First-principles data

crystal & space group & method & result \\
\hline
FeO$_{4}$V & F-43m & DFT-r2SCAN & net spin moment 0.00 μB per atom \\
BeMnO$_{2}$ & Pna2$_{1}$ & r2SCAN+U & average volume per atom 9.6 A^3/atom \\
ordered Mg$_{0.875}$Zn$_{0.125}$ & Im-3m & DFT-r2SCAN & mass density 2.32 g/cm³; cohesion energy 1.64 eV per atom; density of states at the Fermi energy 0.362 per eV per atom \\
CsF$_{5}$Tl$_{4}$ & P-1 & r2SCAN+rVV10 & mass density 7.91 g/cm³; formation energy with respect to competing phases 33 meV/atom; cohesion energy 3.50 eV per atom \\